First-principles data

- Fe3Al2Pb in #187: LDA density of states within about 0.2 eV of the Fermi level 0.460 states/eV per atom, spin polarisation near the Fermi level -32.43 %, largest spin moment on one atom 1.868 μB
- ScIr2Ga4 in #166: r2SCAN density of states within about 0.2 eV of the Fermi level 0.419 states/eV per atom
- Co2PtNi in I4/mmm: AM05 density of states within about 0.2 eV of the Fermi level 1.159 states/eV per atom, mean Fermi velocity 2.954 10⁵ m/s, spin polarisation near the Fermi level -69.59 %, largest spin moment on one atom 1.774 μB
- SrInF6 in #225, in the CaInF6 lattice: PBEsol density of states within about 0.2 eV of the Fermi level 1.914 states/eV per atom
- NbSbS in Immm: r2SCAN+D3(BJ)+SOC density of states within about 0.2 eV of the Fermi level 0.744 states/eV per atom
- Hg3SbS4 in #215: PBEsol density of states within about 0.2 eV of the Fermi level 0.637 states/eV per atom
- ordered Hf1.5Zr0.5BS in #156: r2SCAN density of states within about 0.2 eV of the Fermi level 0.363 states/eV per atom
- HfZrGeP in R3m: HISS density of states within about 0.2 eV of the Fermi level 0.503 states/eV per atom, mean Fermi velocity 3.945 10⁵ m/s
- NbTi2AlB in #123, in the HfTi2AlB lattice: r2SCAN+SOC density of states within about 0.2 eV of the Fermi level 0.621 states/eV per atom
- La3In2Ga in #164, -0.75% strain applied along the [11-20] axis: LDA density of states within about 0.2 eV of the Fermi level 0.670 states/eV per atom
- AuAl in #62: HISS (remark: doubtful: it relaxed to a cell whose proportions differ from the given one's by over 8%) density of states within about 0.2 eV of the Fermi level 0.189 states/eV per atom
- Ba3Zn2 in #164: r2SCAN density of states within about 0.2 eV of the Fermi level 1.135 states/eV per atom, Drude plasma energy (mean over directions) 3.041 eV, Drude plasma energy (in the basal plane) 3.071 eV, Drude plasma energy (along c) 2.981 eV, resistivity times mean free path, ρλ (mean over directions) 18.32 10⁻¹⁶ Ω m², resistivity times mean free path, ρλ (in the basal plane) 18.20 10⁻¹⁶ Ω m²
- CaCuO2 in P4/mmm, +1.6% biaxial strain in the (110) plane, other dimensions held: MS2 density of states within about 0.2 eV of the Fermi level 0.175 states/eV per atom, mean Fermi velocity 6.809 10⁵ m/s, energy relative to the unstrained cell 5.577 meV/atom, mean in-plane stress, positive in tension 4.867 GPa
- WAl2 in #63, at a pressure of 6 GPa: MN12-L density of states within about 0.2 eV of the Fermi level 0.238 states/eV per atom
- MgRuGa in #47, +2.4% biaxial strain in (100), no Poisson relaxation: LDA (VWN) density of states within about 0.2 eV of the Fermi level 0.659 states/eV per atom, mean Fermi velocity 4.171 10⁵ m/s
- Ca3Sc2Os in P4/mmm: r2SCAN density of states within about 0.2 eV of the Fermi level 0.804 states/eV per atom